Computed values

* Cu at the CSL interface of Ru(0001) with two graphene layers, most stable site, one solute atom per 0.82 nm², matched at 13:16 surface cells, rotated by 13.9°, graphene strained by -1% and -1%: r²SCAN+rVV10 (remark: an idealized interface, with no sites tried inside the graphene) solute-to-nearest-Ru distance for the Cu solute 2.57 Å, solute-to-nearest-C distance for the Cu solute 2.99 Å, Cu solute charge from Bader analysis 0.07 e, Hirshfeld-partitioned magnetic moment of solute Cu 0.00 Bohr magnetons, V_Vor(Cu solute) 14.6 Å3